InRuS4 (space group P21/c, no. 14) was studied in DFT (r2SCAN), where its density ρ equals 5.120 g/cc, its mean nearest-neighbour distance equals 2.329 angstrom, its lattice constant a equals 5.959 angstrom, its b equals 6.126 angstrom, its unit-cell parameter c equals 6.302 angstrom and its lattice angle β of the conventional cell equals 104.0 deg.
Within DFT (r2SCAN), Nb2Co2GeSi (space group Pmc21) is found to have a density ρ of 8.261 g/cc, a mean nearest-neighbour distance of 2.405 angstrom, a lattice constant a of 3.677 angstrom, a b of 7.059 angstrom, a unit-cell parameter c of 6.263 angstrom and a ⟨dNN⟩ (Co site, 4-fold coordination) of 2.335 angstrom.
BiInCs2I6 (space group Fm-3m, no. 225) was studied in DFT (r2SCAN), where its density ρ equals 4.511 g/cc, its mean nearest-neighbour distance equals 3.368 angstrom, its lattice constant a equals 12.58 angstrom and its ⟨dNN⟩ (Bi site, 6-fold coordination) equals 3.084 angstrom.
Within DFT (r2SCAN), WCrSi3C5 (space group P3m1) is found to have a density ρ of 5.676 g/cc, a mean nearest-neighbour distance of 1.912 angstrom, a lattice constant a of 3.107 angstrom, a unit-cell parameter c of 13.30 angstrom and a ⟨dNN⟩ (Cr site, 4-fold coordination) of 1.958 angstrom.
Y2ZnGeN4 (space group I-42m, no. 121) was studied in DFT-PBEsol, where its density ρ equals 5.315 g/cc, its mean nearest-neighbour distance equals 2.010 angstrom, its lattice constant a equals 4.945 angstrom, its unit-cell parameter c equals 9.501 angstrom and its ⟨dNN⟩ (Y site, 4-fold coordination) equals 2.214 angstrom.
SbGa2NAs2 (space group Imm2, no. 44) was studied in DFT (r2SCAN), where its density ρ equals 5.651 g/cc, its mean nearest-neighbour distance equals 2.284 angstrom, its lattice constant a equals 3.697 angstrom, its b equals 4.118 angstrom, its unit-cell parameter c equals 16.41 angstrom and its ⟨dNN⟩ (Sb site, 2-fold coordination) equals 2.251 angstrom.
Within HSE06+D3, indium selenoiodide (space group P3m1, no. 156) is found to have a density ρ of 5.588 g/cc, a mean nearest-neighbour distance of 2.800 angstrom, a lattice constant a of 4.037 angstrom, a unit-cell parameter c of 6.752 angstrom and a ⟨dNN⟩ (I site, 3-fold coordination) of 3.083 angstrom. In the lab, InSeI (tetragonal, I41/a) shows a density of 4.69 g/cm³ (experimental density, not X-ray).
Within DFT (r2SCAN), PdNi (space group Cmcm) (spins alternating (001) planes) is found to have a density ρ of 10.41 g/cc and a mean nearest-neighbour distance of 2.496 angstrom.
Within DFT (r2SCAN), Zn3Hg2S4Te (space group R3m, no. 160) is found to have a density ρ of 5.996 g/cc, a mean nearest-neighbour distance of 2.418 angstrom, a lattice constant a of 4.019 angstrom, a unit-cell parameter c of 50.69 angstrom and a mean first-shell distance at the Hg site of 2.635 angstrom.
Within DFT (r2SCAN), Zr7HfC4O (space group R3m, no. 160) is found to have a density ρ of 7.193 g/cc, a mean nearest-neighbour distance of 2.287 angstrom, a lattice constant a of 6.624 angstrom, a unit-cell parameter c of 16.06 angstrom and a ⟨dNN⟩ (O site, 6-fold coordination) of 2.355 angstrom.
Within DFT (r2SCAN), RuW6Ta (space group P4/mmm, no. 123) is found to have a density ρ of 18.12 g/cc, a mean nearest-neighbour distance of 2.739 angstrom, a lattice constant a of 4.479 angstrom, a unit-cell parameter c of 6.329 angstrom and a ⟨dNN⟩ (Ru site, 8-fold coordination) of 2.737 angstrom.
Be5Fe (space group F-43m) (spins alternating (001) planes) was studied in DFT-PBEsol, where its density ρ equals 3.453 g/cc and its mean nearest-neighbour distance equals 2.150 angstrom. In the lab, Be5Fe (phase not stated) shows a density of 3.289 g/cm³ (X-ray density).